Simulation summary

HgIn₂PbI₂Cl₂ (Cm) / optPBE-vdW (remark: doubtful: it includes the strain energy of another functional's geometry) / ΔE_mix vs. C2/m HgIn₂PbCl₄ and C2/m HgIn₂PbI₄: 10.74 meV atom⁻¹